First-principles data

orthorhombic FeNi₂BeB₂ in Fmm2, no. 42 by r2SCAN meta-GGA -> bulk modulus B_0 235 GPa
orthorhombic InAl₃O₆ in Pna2₁, no. 33 by r2SCAN meta-GGA -> energy separation to the next conduction band at the CBM 1.93 eV, minimum VB1–VB2 splitting over states near the VBM 0.00 eV, effective hole mass m_h* along the direction of smallest mass 3.86 m_e, m_h* along the heaviest direction 18.15 m_e, splitting between the spin-up and spin-down valence band maxima 0.00 eV, VB1–VB2 splitting at the VBM 0.01 eV
trigonal RePt₂(011̄1) surface in P3̄m1, no. 164 by r2SCAN+rVV10 -> surface formation energy 2.38 J/m^2
rhombohedral CoAlSi₆ in R3̄, no. 148 by HSE06 hybrid DFT -> theoretical lowest direct bandgap 0.36 eV